DFT results

crystal & space group & system & method & remark & result & experiment \\
\hline
TaBSe & R-3m & - & HSE06+D3(BJ) & without LO-TO splitting & highest optical phonon frequency at Γ 710 cm-1 & - \\
CuHg$_2$GaS$_4$ & I$\bar{4}$2m, tetragonal & - & MS1 & - & heat of formation -0.3 eV atom⁻¹ & - \\
TiAs$_2$O$_6$F$_2$ & P$\bar{3}$, trigonal & - & r²SCAN & - & ⟨ε$_∞$⟩ 3.207; directionally averaged long-wavelength refractive index 1.791; linear birefringence (e-ray index minus o-ray index) -0.253 & - \\
LaRu$_2$Si$_2$B & P4/mmm, tetragonal & - & optB88-vdW & - & volume per atom 16 Å³/atom & - \\
PtTa$_2$S$_4$Se$_2$ & C2/m, monoclinic & - & LDA & doubtful: it includes the strain energy of another functional's geometry & heat of formation -0.9 eV atom⁻¹ & - \\
WCo$_3$Al$_2$ & P4/mmm, tetragonal & +0.75% (001) biaxial strain & r²SCAN & - & volume per atom 12 Å³/atom & - \\
GaSb$_4$As$_5$ & Cm, monoclinic & - & LDA & - & orientationally averaged effective hole mass (harmonic average) 0.335 m0 & - \\
Fe$_2$BiSbO$_8$ & Immm, orthorhombic & +2.4% [100] uniaxial strain & HSE06 & doubtful: two programs disagree under PBEsol & average nearest-neighbor distance 2.006 Å; shortest Fe nearest-neighbour distance 2.024 Å; first-shell Fe bond distance (max.) 2.033 Å & - \\
La$_5$Ta$_2$O$_{12}$ & C2/m, monoclinic & - & GGA-PBEsol & - & heat of formation -3.3 eV atom⁻¹ & - \\
TiRh$_3$ & Pm$\bar{3}$m, cubic & +3% [111] uniaxial strain & HSE06 & without LO-TO splitting & highest optical phonon frequency at Γ 247 cm-1 & - \\
CsCl-type cesium iodide & - & P = 2 GPa & r²SCAN & - & bulk elastic modulus 22 GPa & CsI (CsCl structure, Pm-3m) at ambient pressure: bulk modulus = 11.89 GPa (ultrasonic) \\
chalcopyrite silver indium sulfide & - & -1% [100] uniaxial strain & HISS & - & calculated lowest direct bandgap 2.091 eV; strain energy 0.220 meV atom⁻¹; tension-positive uniaxial stress -0.288 GPa & unstrained AgInS2 (chalcopyrite, I-42d): band gap = 1.9 eV (direct, at unspecified low temperature, electroreflectance) \\
KZnSO4F & C2/c & - & SevenNet-l3i5 (machine-learned potential) & - & heat of formation -1.8 eV atom⁻¹ & - \\
La$_2$PdCu$_3$ & Pmm2, orthorhombic & - & r²SCAN & - & volume per atom 21 Å³/atom & - \\
MgCdZn$_3$Se$_5$ & R3m, rhombohedral & - & r2SCAN+D3(BJ) & - & calculated lowest direct bandgap 1.688 eV & - \\
Ir$_3$Ru & P4/mmm, tetragonal & - & r²SCAN & - & electrical resistivity at 300 K 6 μΩ-cm & - \\